Calculated properties

We ran r2SCAN meta-GGA on an O atom (bonded to 1 In, 1 Ga and 1 Zn; 2.31 Å from the defect) at interstitial H (charge +1; as a hydroxyl; nearest metals Zn at 2.4 Å, Ga at 2.5 Å, Ga at 2.6 Å, In at 2.8 Å and In at 3.0 Å) in low-density amorphous InGaZnO<sub>4</sub> (4.75 g/cm³) (remark: such values missed their lab check; a learned potential made the glass; includes a lasting rearrangement of the glass) and found that its NQCC C_Q for ¹⁷O is 5.74 MHz and its quadrupole asymmetry parameter η is 0.28.